Calculated properties

r2SCAN+rVV10 run on amorphous SiCN:H with a hydrogen content of 39 at.% (simulation cell Si36N22C28H54), reaction Si-CH3 + H2S → Si-SH + CH4 of one molecule with one Si-CH3 bond, at one 1.87 Å bond picked for a low product, with the attacked Si bonded to 2 N and 2 C, and the leaving C to 3 H and 1 Si at angles of 109°, 110° and 114° to the bond, with the molecule beside it, before it reacts (remark: the glass is a bond-switching model) finished: distance between the attacked Si and the leaving C = 1.88 Å, distance of the molecule's sulfur atom from the attacked silicon atom = 4.86 Å, distance between the S of the molecule and the transferred H = 1.34 Å, C···H distance (leaving atom to transferred atom) = 2.76 Å